Simulation summary

Compound, System, Functional, Remark, Ead (negative values indicate attraction to the surface) [eV]
WCl6 adsorbed on α-cristobalite SiO2(101) with 4.9 single silanols per nm², "coverage 0.61 per nm², intact", ωB97M-V//r2SCAN+rVV10, the same calculation in r2SCAN+rVV10 missed its lab check, -0.53